First-principles data

silicon substituting for nickel at the Σ7 (321)[-111] symmetric tilt grain boundary in CsCl-type NiAl, one solute atom per 0.92 nm² by GGA-PBEsol (remark: not checked against measurements) => Rice-Wang change in the work of separation per solute atom (negative if embrittling) (solute at its most stable site on either fracture surface) -0.45 eV
theta-CuAl2 (I4/mcm), Sb on Cu's site by GGA-PBEsol (remark: not checked against measurements) => lowest principal value of the elastic dipole (positive if it expands the crystal) 11.5 eV, middle principal value of the elastic dipole (positive if it expands the crystal) 11.5 eV, highest principal value of the elastic dipole (positive if it expands the crystal) 19.4 eV
bare Ru(0001), W atom (in C4O4W; bonded to 4 C, and to 4 Ru of the surface) of the adsorbed product of the step W(CO)5* → W(CO)4* + CO* (earlier: W(CO)6 dissociates at its bond to CO), coverage 0.99 per nm² by PBEsol ΔSCF on r²SCAN+rVV10 geometries (remark: its lab check passed, but had no case like this; its calibration, in a metal, may not carry over; the product may have lower forms; less sure for a transition metal in a compound) => core-level W 4f7/2 binding energy (from the Fermi level, calibrated to one measured line) 30.92 eV
α-cristobalite SiO₂(101) slab terminated by 4.9 single Si–OH groups per nm² of surface, etch step (*NH)2(*O)SiF + HF(g) → (*NH)2SiF2 + *OH (HF breaking the Si-O back bond; NH in place of two of the site's O neighbours), 1.63 nm² cell by HSE06-D3(BJ)//r²SCAN+rVV10 => calculated gap of the thin slab with its surface states (before the step) 6.77 eV, highest occupied level of the slab (before the step, relative to vacuum) -8.09 eV, lowest unoccupied level of the slab (before the step, relative to vacuum) -1.32 eV, calculated gap of the thin slab with its surface states (at the transition state) 6.62 eV, calculated gap of the thin slab with its surface states (with the products adsorbed) 6.76 eV
gallium zinc oxide (amorphous, 5 Ga per 1 Zn), O atom (bonded to 2 Ga and 1 Zn at 1.82 to 2.05 Å) (the lower in coupling of 2 such), defect-free, quenched sample 2 by r²SCAN (remark: such values missed their lab check; a learned potential made the glass) => quadrupole coupling C_Q of ¹⁷O 5.52 MHz, field-gradient asymmetry η 0.49
SiGe (F-43m) with N on 3.7% of the Si sites (8.7×10²⁰ cm⁻³), ordered alloy, periodic array of neutral dopants, at the undoped r2SCAN lattice, no spin-orbit coupling by TASK on r²SCAN geometries (remark: not checked against measurements; one dopant per cell can't show mixed charge states) => number of free carriers per dopant in the host's bands 0.00
free-standing (011) slab of polar orthorhombic (Pca21) ZrO₂ with 8 cation layers, polar axis c, with 5 H2O taken up on each face per 38 Å² cell by r²SCAN+rVV10 (remark: not checked against measurements) => spacing between cation layers 7 and 8 (counted from the polarization's positive face) 1.803 Å
gas-phase reaction AlH2Me → AlHMe + H by PBE0-D3(BJ) => Al-H distance to the leaving ligand in the reactant 1.589 Å, total Wiberg-Mayer bond order to the leaving ligand 0.91, relaxed force constant of the bond that breaks 207 N/m, Bader charge on the leaving ligand in the reactant -0.75 e, electronic dissociation energy to unrelaxed fragments 350 kJ/mol
Br–La pair (neutral atoms, isolated), lowest electronic state found, head-on collision, by centre-of-mass energy by scalar-relativistic r²SCAN (remark: not checked against measurements; r2SCAN's free La atom has a configuration that isn't the lowest in CCSD(T)) => distance of closest approach (at 1 eV) 1.998 Å, distance of closest approach (at 3 eV) 1.927 Å, distance of closest approach (at 10 eV) 1.766 Å, distance of closest approach (at 30 eV) 1.536 Å, distance of closest approach (at 100 eV) 1.229 Å
melt-quenched amorphous InGaZnO₄ (quench rate 270 K/ps), In atom (bonded to 5 O; 3.04 Å from the defect) at an O vacancy (charge 0; the missing O was bonded to 1 In, 1 Ga and 1 Zn; nearest metals Ga at 1.6 Å, In at 2.4 Å, Zn at 2.5 Å, Zn at 2.8 Å and In at 3.0 Å) by LAK on r²SCAN geometries (remark: such values missed their lab check, which had only other elements; a learned potential made the glass; it may ionize in a larger cell) => quadrupole coupling C_Q of ¹¹⁵In -190 MHz
gas-phase dissociation PH2(OMe) → PH2 + OCH3 by CCSD(T)//ωB97X-D3(BJ) (remark: not checked against measurements) => bond dissociation energy at 0 K 3.38 eV
bare TiN(100), C atom (bonded to 2 H and 2 C; one of 2 alike) of intact adsorbed BuNH2, coverage 0.86 per nm² by PBEsol ΔSCF on r²SCAN+rVV10 geometries (remark: its lab check passed, but had no case like this; the hole is probably overscreened in this small cell) => core-level C 1s binding energy (from the Fermi level, calibrated to one measured line) 286.39 eV
4H-silicon carbide, N–N complex (Nᵢ–Nᵢ), 4H polytype, charge -1, spin 1/2, about C1 symmetry, nucleus: Si with 4 C at 1.84 to 1.89 Å, 2.52 Å from the atom with the most spin by HSE (remark: this charge is never the stable one; the isotropic part lacks core polarization) => isotropic ²⁹Si hyperfine coupling a -91.5 MHz, axial ²⁹Si hyperfine coupling b (A∥ = a + 2b) -9.17 MHz
m-hafnia, Ru dopant on a Hf site (Ru_Hf), charge +2, spin 1, about C1 symmetry, nucleus: O with 1 Ru at 2.02 Å and 3 Hf at 2.19 to 2.31 Å, 2.02 Å from the atom with the most spin by HSE => isotropic ¹⁷O hyperfine coupling a -2.93 MHz, axial ¹⁷O hyperfine coupling b (A∥ = a + 2b) 4.48 MHz, quadrupole coupling eQVzz/h of ¹⁷O -6.86 MHz, field-gradient asymmetry η 0.18, net spin on the atom (in its Voronoi cell) 0.045 electrons, net s spin on the atom (in its PAW sphere) 0.001 electrons
diamond (carbon), F in an interstitial position (Fᵢ), charge +1, no free-carrier scattering by r²SCAN + T-matrix and Boltzmann transport (remark: this method missed its lab check on dopants that give free carriers; rough, as an atom is too loosely held to be harmonic) => threshold defect concentration (lowering the lattice thermal conductivity at 300 K by 10%) 3.5e+18 cm⁻³, threshold defect concentration (lowering the lattice thermal conductivity at 300 K by 50%) 4.9e+19 cm⁻³
wurtzite-type AlN with Sc substituting 25% of the cations in c-axis-oriented columns, stress-free, Al36Sc12N48 cell by r²SCAN+rVV10 (remark: this method missed its lab check) => optical permittivity perpendicular to c 4.81, optical permittivity along c 4.98
h-boron nitride, P dopant on a N site (P_N) by HSE => distance from the P atom to its nearest neighbour, B (charge -2) 1.85 Å, displacement of the P atom from the lattice site (charge -2) 1.24 Å
oxidative addition Ir(acac)(CO)₂ (g) + H₂ (g) → IrH₂(acac)(CO)₂ (g), acac: acetylacetonate by ωB97M-V//ωB97X-D3(BJ) (remark: this method missed its lab check on transition metals' reaction enthalpies) => reaction enthalpy at 298 K -7.9 kJ/mol, Gibbs energy of reaction at 100 °C and 1 bar 30.9 kJ/mol, Gibbs energy of reaction at 200 °C and 1 bar 42.0 kJ/mol, Gibbs energy of reaction at 300 °C and 1 bar 53.4 kJ/mol, Gibbs energy of reaction at 400 °C and 1 bar 64.8 kJ/mol
pristine β-Ga₂O₃(010), ligand transfer O* + SO2Cl2 → O-SO2Cl* + Cl*, which hands Cl to a top Ga atom (originally bonded to 3 O), 1.37 nm² cell by rev-vdW-DF2//r²SCAN+rVV10 (remark: not checked against measurements; the surface is metastable, as it has a lower form) => adsorption energy before reaction (negative if bound) -0.77 eV, reaction energy (from the separated reactants to the product) -3.21 eV
wz-ZnS with a cation-site Mg concentration of 8.33%, stress-free, one quasi-random Zn44Mg4S48 cell by LDA (remark: not checked against measurements) => static permittivity perpendicular to c (at fixed strain) 8.34, static permittivity along c (at fixed strain) 8.84, optical permittivity perpendicular to c 5.90, optical permittivity along c 6.03
gaseous Hf(OMe)4(OH2)⁻, doublet, anion of: aquatetramethoxohafnium by ωB97X-D3(BJ) (remark: more diffuse functions might bind the anion more; the ion is at best metastable) => Hirshfeld charge on the Hf atom 0.70 e, least positive Hirshfeld charge on one methoxo ligand -0.45 e, most positive Hirshfeld charge on one methoxo ligand -0.31 e, Hirshfeld charge on the aqua ligand -0.15 e, Hirshfeld spin population on the Hf atom 0.15, lowest Hirshfeld spin population on one methoxo ligand 0.01
gas-phase reaction Ba(NEt2)2 → BaH(NEt2) + EtN=CHMe by CCSD(T)//PBE0-D3(BJ) (remark: not checked against measurements) => reaction enthalpy at 298 K 156.9 kJ/mol
ScOs2 (P63/mmc), (0001) top surface, current in that plane and perpendicular to [11-20], single crystal with fully diffuse surfaces by r²SCAN + a Boltzmann size-effect model (remark: not checked against measurements; its bulk resistivity comes from a calculation that missed its lab check; the mean free path is too short for Boltzmann transport to be reliable) => square-wire resistivity at 295 K (5 nm wide) 137 μΩ cm, square-wire resistivity at 295 K (10 nm wide) 120 μΩ cm, square-wire resistivity at 295 K (20 nm wide) 112 μΩ cm
monoclinic (P21/c) Hf0.5Zr0.5O2 with Sc on 6.25% of the cation sites and compensating vacancies on 1.56% of the O sites, clamped to the polar phase's (111) plane at -2% biaxial strain, in its own lowest orientation, one quasi-random Hf15Zr15Sc2O63 cell by r²SCAN+rVV10 (remark: not checked against measurements; the monoclinic phase is strongly distorted) => energy relative to the polar Pca21 film 6.3 meV per formula unit
Si(100)-(2×1), with one OH and one H on each dimer, and every OH on the same side of the row, band of the twist of CH2 bonded to C and N (the higher in wavenumber of 2 such; 2 modes per cell) at the reacting site after the step O-H* + Hf(NEtMe)4 → O-Hf(NEtMe)3* + HNEtMe, 1.2 nm² cell by r²SCAN+rVV10 (remark: not checked against measurements; this method's intensities are noisy on Si and Ge, and weak ones by twofold or more; the product may have lower forms) => infrared intensity (per cell, field normal to the surface) 7.6 km/mol
rutile titania (P4₂/mnm), La dopant on a Ti site (La_Ti), in the growth that favours it most, with chemical potentials relative to the elements of -8.51 eV for La and -7.76 eV for Ti by r²SCAN with HSE06 band edges (remark: not converged with the cell's size; not checked against measurements) => formation energy with Fermi level at valence band top (charge +1) 3.28 eV, formation energy with Fermi level at valence band top (charge -1) 4.85 eV, formation energy with Fermi level in mid gap 3.17 eV
gaseous Rh(CO)(PF3)⁻, singlet, anion of: carbonyl(trifluorophosphine)rhodium by ωB97X-D3(BJ) => Rh-C distance 1.841 Å, Rh-P distance 2.074 Å, C-Rh-P angle 120 degrees
bare Cu(111) vs. methylated amorphous SiO₂ standing in for SiOCH, σ(Si-CH₃) = 2.8 nm⁻², σ(OH) = 1.4 nm⁻², initial uptake of bis(ethylcyclopentadienyl)ruthenium after the inhibitor hexanethiol (100 Pa; a full layer wherever it stays), precursor at 10 Pa by transition-state theory on r²SCAN+rVV10 (no better than guessing on published processes) (remark: this method missed its lab check on sticking probabilities; first steps on ideal surfaces, not a film's selectivity; one patch of a glass that a learned potential made; the slab may have a lower form; this approach missed its lab check on selectivity; uptake on Cu(111) is rough; uptake on SiOCH may be too high) => log10 of the uptake rate on Cu(111) over that on SiOCH (250 °C) -39.8
sinoite (disilicon dinitride oxide), H–H complex (Hᵢ–Hᵢ), charge +1, spin 1/2, about C1 symmetry, nucleus: N with 1 H at 1.06 Å and 3 Si at 1.82 to 1.84 Å, 2.55 Å from the atom with the most spin by r²SCAN on HSE06 geometries (remark: this charge is never the stable one; in a test radical the isotropic part was over 25% off the all-electron value) => isotropic ¹⁴N hyperfine coupling a 12.8 MHz, axial ¹⁴N hyperfine coupling b (A∥ = a + 2b) 3.70 MHz
monoclinic (P21/c) ZrO2 with Ce on 6.25% of the cation sites, clamped to the polar phase's (001) plane at 0% biaxial strain, in its own lowest orientation, one quasi-random Zr30Ce2O64 cell by r²SCAN+rVV10 (remark: not checked against measurements) => calculated band gap (counting any defect levels) 2.57 eV
dissociation of adsorbed H₂ into 2 adsorbed H atoms on Rh(111) at an O precoverage of 7.9 nm⁻², 1.01 nm² cell by r²SCAN+rVV10//rev-vdW-DF2 (remark: not checked against measurements; the search may have missed a lower arrangement of the layer; the slab's lower magnetic state isn't used) => reaction energy (each species adsorbed separately) -0.55 eV
O-vacancy defect in a-In-Ga-Zn-O of metal composition In:Ga:Zn = 1:2:1 (atomic), 171-atom sample no. 1 by DD-PBE0 + transition-state theory with r²SCAN prefactors (remark: a learned potential made the glass; not checked against measurements) => activation energy of the defect's diffusivity (charge +2, 100 to 400 °C) 1.58 eV, log10 of the diffusivity's Arrhenius prefactor in cm²/s (charge +2, 100 to 400 °C) -0.5